DFT results

crystal & system & theory & result \\
\hline
gaseous AlHMeCl⁺ & doublet, cation of: chlorohydrido(methyl)aluminium & ωB97X-D3(BJ) & methyl Hirshfeld spin population 0.72; Hirshfeld spin density on Cl 0.04 \\
gaseous Mo(O)MeCl⁺ & doublet, cation of: chloro(methyl)oxomolybdenum & ωB97X-D3(BJ) & methyl Hirshfeld spin population 0.02; Hirshfeld spin density on Cl 0.07 \\
gaseous Si(O)MeF⁻ & doublet, anion of: fluoro(methyl)oxosilicon & ωB97X-D3(BJ) & methyl Hirshfeld spin population 0.14; Hirshfeld spin density on F 0.05 \\
gaseous FeCpMe(CO)⁻ & doublet, anion of: carbonyl(cyclopentadienyl)(methyl)iron & ωB97X-D3(BJ) & methyl Hirshfeld spin population 0.00; Hirshfeld spin density on the CO ligand -0.15 \\